| Crystal | Space group | Method | Remark | Result |
|---|---|---|---|---|
| ordered ZnTe0.2Se0.8 | I-4m2, #119 | r²SCAN+rVV10 | the crystal is unstable | energy to give off solid Se 1.61 eV per Se atom |
| HfSe2S | P2_1/m, #11 | r2SCAN meta-GGA | - | energy to give off solid Se -0.02 eV per Se atom; mass that the first step gives off as Se 21.4 % |
| Ga4TeSe3 | P63mc | r²SCAN+rVV10 | the crystal is unstable | energy to give off solid Se 1.28 eV per Se atom |
| ordered TlTe0.25Se0.75 | C2/c, #15 | r²SCAN+rVV10 | the crystal is unstable | energy to give off solid Se -0.09 eV per Se atom |
| CuGaSeS | I212121 | r2SCAN meta-GGA | the crystal is unstable | energy to give off solid Se 0.85 eV per Se atom |